DFT results

| formula | symmetry | case | method | remark | result |
|---|---|---|---|---|---|
| α-aluminum oxide | R3̄c, no. 167 | Ca–H defect pair (Ca_Al–Hᵢ), lowest-energy configuration for each charge state | r2SCAN | one charge would lose its carrier to a band; not checked against measurements | (2+/+) level relative to the valence band maximum -0.29 eV; pressure coefficient of ε(+2/+1) − EV -15 meV/GPa; pressure coefficient of EC − ε(+2/+1) 65 meV/GPa |
| polar orthorhombic hafnia | Pca2₁, no. 29 | Sc–vacancy defect pair (Sc_Hf–V_O), lowest-energy configuration for each charge state | DD-r2SCAN | its two charges lie on unlike sites or axes; not checked against measurements | (0/-) level relative to the valence band maximum 4.80 eV; pressure coefficient of ε(0/-1) − EV -4 meV/GPa; pressure coefficient of EC − ε(0/-1) 15 meV/GPa |
| 2H-aluminum nitride | - | aluminum–nitrogen divacancy (V_Al–V_N), overall spin moment 1 μB when the defect charge is -1, 0 μB when it is -2 | DD-r2SCAN | - | (-/2-) level relative to the valence band maximum 3.14 eV; (-/2-) level's depth below the conduction band minimum 3.51 eV |
| in-layer Mn interstitial defect in free-standing ML 2H-MoTe₂ | - | - | dielectric-dependent range-separated hybrid r2SCAN | such values missed their lab check | (+/0) level relative to the valence band maximum 0.61 eV; (+/0) level's depth below the conduction band minimum 1.29 eV; CTL (+1/0) w.r.t. vacuum -4.79 eV; (0/-) level relative to the valence band maximum 1.66 eV; (0/-) level's depth below the conduction band minimum 0.24 eV; CTL (0/-1) w.r.t. vacuum -3.74 eV |